Computed values

rev-vdW-DF2 predicts that the step acac → CH3CCHC(CH3)O + O with all species adsorbed on molybdenum (110) (acac: acetylacetonate) (remark: this method missed its lab check) has a forward activation barrier from the adsorbed reactant of 0.35 eV. r2SCAN+rVV10//rev-vdW-DF2 predicts that bond cleavage in N2H4* yielding NH2NH* and H* on the (0001) facet of Ru after preadsorption of 1.3 C5H4Et per nm² (1.59 nm² cell) (remark: the same calculation in rev-vdW-DF2 missed its lab check on clean surfaces' barriers) has a forward activation barrier from the adsorbed reactant of 0.94 eV and a reverse activation barrier from the separately adsorbed products of 1.78 eV.